formula  space group  case  functional  remark  result
CsNbCl6  R-3m  Zr substituting for Nb, 1 in 4  PBEsol  -  net magnetic moment of the simulation cell (spin only) 0.996 μ_B; highest spin magnetic moment among all atomic sites 0.099 μ_B
RbC  Pnma  neutral H interstitial, 32-atom cell  PBEsol  -  net magnetic moment of the simulation cell (spin only) 1 μ_B; highest spin magnetic moment among all atomic sites 0.135 μ_B
Rb₂FeI₄  P2₁, No. 4  neutral I monovacancy (site 3 of 4), supercell size: 28 atoms  PBEsol  -  net magnetic moment of the simulation cell (spin only) 15 μ_B; highest spin magnetic moment among all atomic sites 3.204 μ_B
CdSe  Pmmn, No. 59  Se-site P (site 1 of 2), 1 out of 12  PBEsol  doubtful  net magnetic moment of the simulation cell (spin only) 0.405 μ_B; highest spin magnetic moment among all atomic sites 0.085 μ_B
YRhF₆  R3̄, No. 148  neutral F monovacancy, supercell size: 32 atoms  vdW-DF  -  net magnetic moment of the simulation cell (spin only) 1 μ_B; highest spin magnetic moment among all atomic sites 0.860 μ_B
NaBH4  P42/nmc  Zn substituting for B, 1 in 8  AM05  -  net magnetic moment of the simulation cell (spin only) 1 μ_B; highest spin magnetic moment among all atomic sites 0.160 μ_B
Ni₂ZrSnO₆  R3, No. 146  neutral native Zr interstitial, supercell size: 40 atoms  r2SCAN+rVV10  not the ground state  net magnetic moment of the simulation cell (spin only) 14 μ_B; highest spin magnetic moment among all atomic sites 1.603 μ_B
LiOsF₆  R3̄, No. 148  F-site Cl, dopant: Cl, 4.17%  PBEsol  -  net magnetic moment of the simulation cell (spin only) 12 μ_B; highest spin magnetic moment among all atomic sites 1.582 μ_B
TiSi₃C₄  P3m1, No. 156  Ti-site Ta (site 2 of 2), dopant: Ta, 25%  DD-r2SCANH  doubtful: the moment doesn't fit the electron count, so bands are partly filled on this k-mesh  net magnetic moment of the simulation cell (spin only) 0.875 μ_B; highest spin magnetic moment among all atomic sites 0.336 μ_B
InAl₂As₂Sb  P3m1, No. 156  In-site Zn (next to 1 As and 3 Sb), 1 out of 8  LDA  doubtful: the moment doesn't fit the electron count, so bands are partly filled on this k-mesh  net magnetic moment of the simulation cell (spin only) 0.593 μ_B; highest spin magnetic moment among all atomic sites 0.078 μ_B
Cs₃RbCd₂Pb₂  Pm, No. 6  Pb-site In (site 2 of 2), 1 out of 8  r2SCAN+rVV10  -  net magnetic moment of the simulation cell (spin only) 1 μ_B; highest spin magnetic moment among all atomic sites 0.133 μ_B
scheelite-type SrMoO₄  I4₁/a, No. 88  Sr-site Ce, 1 out of 4  r2SCAN  -  net magnetic moment of the simulation cell (spin only) 2.001 μ_B; highest spin magnetic moment among all atomic sites 1.010 μ_B
corundum-type In2O3  R-3c  Li substituting for In, 6.25% Li  PBEsol  -  net magnetic moment of the simulation cell (spin only) 2 μ_B; highest spin magnetic moment among all atomic sites 0.183 μ_B
Al7P2As5  Cm  neutral As vacancy (site 4 of 5), 42-atom cell  LDA  doubtful  net magnetic moment of the simulation cell (spin only) 0.495 μ_B; highest spin magnetic moment among all atomic sites 0.028 μ_B
CaGeO₃ wollastonite  -  Ge-site Cd (site 2 of 3), 1 out of 6  r2SCAN  -  net magnetic moment of the simulation cell (spin only) 2 μ_B
zircon-type ScAsO₄  I4₁/amd, No. 141  As-site Si, dopant: Si, 25%  LDA  -  net magnetic moment of the simulation cell (spin only) 0.994 μ_B; highest spin magnetic moment among all atomic sites 0.162 μ_B
Ba₃Sn₂O₇  P2/m, No. 10  Ba-site K (8-fold site), 1 out of 6  r2SCAN  -  net magnetic moment of the simulation cell (spin only) 1 μ_B; highest spin magnetic moment among all atomic sites 0.279 μ_B
Fe₃PtNi₄  R3̄m, No. 166  neutral Ni monovacancy (next to 6 Fe and 6 Ni), supercell size: 32 atoms  r2SCAN+rVV10  doubtful  net magnetic moment of the simulation cell (spin only) 48.33 μ_B
ScInAl6N8  P3m1  neutral N vacancy (site 1 of 8), 64-atom cell  LDA  doubtful  net magnetic moment of the simulation cell (spin only) 0.000 μ_B; highest spin magnetic moment among all atomic sites 0.000 μ_B
Ga₄B₃P₇  Cm, No. 8  neutral P monovacancy (site 6 of 7), supercell size: 42 atoms  PBEsol+D3  -  net magnetic moment of the simulation cell (spin only) 0.985 μ_B; highest spin magnetic moment among all atomic sites 0.106 μ_B
CuCoNiO₄  Imma, No. 74  neutral Cu monovacancy, supercell size: 28 atoms  r2SCAN+rVV10  -  net magnetic moment of the simulation cell (spin only) 1 μ_B; highest spin magnetic moment among all atomic sites 0.583 μ_B
NaAgMnTe₂  P3m1, No. 156  -  HSE06  -  net magnetic moment of the simulation cell (spin only) 30 μ_B; highest spin magnetic moment among all atomic sites 4.647 μ_B
huntite-type ErAl₃B₄O₁₂  -  neutral B monovacancy (site 1 of 2), supercell size: 40 atoms  TASK  -  net magnetic moment of the simulation cell (spin only) 9 μ_B; highest spin magnetic moment among all atomic sites 2.880 μ_B
Sr₃CaFe₄O₁₂  Amm2, No. 38  neutral Sr monovacancy (site 1 of 3), supercell size: 40 atoms  r2SCAN  doubtful  net magnetic moment of the simulation cell (spin only) 30.69 μ_B
ordered In₀.₅Al₀.₅P  Pm, No. 6  In-site Pb (site 3 of 3), 1 out of 6  LDA  doubtful  net magnetic moment of the simulation cell (spin only) 0.003 μ_B; highest spin magnetic moment among all atomic sites 0.000 μ_B
CaSnN2  R-3m  neutral Sn vacancy, 28-atom cell  PBEsol+SOC  -  net magnetic moment of the simulation cell (spin only) 4 μ_B; highest spin magnetic moment among all atomic sites 0.377 μ_B; max. abs. orbital moment on a single atom 0.000 μ_B
Hf2ZrVS8  P2/m  Cl substituting for S (next to 2 Hf and 1 V), 1 in 16  HISS  -  net magnetic moment of the simulation cell (spin only) 3 μ_B; highest spin magnetic moment among all atomic sites 1.842 μ_B
CsNa2F3  Immm  O substituting for F (6-fold site), 1 in 15  PBEsol  -  net magnetic moment of the simulation cell (spin only) 1 μ_B; highest spin magnetic moment among all atomic sites 0.878 μ_B
LiNbO3-type MgTiO₃  R3c, No. 161  Mg-site Ir, 1 out of 8  r2SCAN  -  net magnetic moment of the simulation cell (spin only) 1 μ_B; highest spin magnetic moment among all atomic sites 0.113 μ_B
NbVO₅  Pnma, No. 62  vanadium-site Zr, 1 out of 4  vdW-DF-C09  doubtful  net magnetic moment of the simulation cell (spin only) 0.497 μ_B; highest spin magnetic moment among all atomic sites 0.054 μ_B
NaCa₂AgBr₆  R3, No. 146  Ca-site In (site 1 of 2), 1 out of 6  GAM  -  net magnetic moment of the simulation cell (spin only) 1 μ_B; highest spin magnetic moment among all atomic sites 0.412 μ_B
ordered Mg₀.₆₂₅Zn₀.₃₇₅O  I4/mmm, No. 139  Mg-site Cu (site 2 of 2), 1 out of 10  r2SCAN+D3(BJ)-ATM  -  net magnetic moment of the simulation cell (spin only) 1 μ_B; highest spin magnetic moment among all atomic sites 0.652 μ_B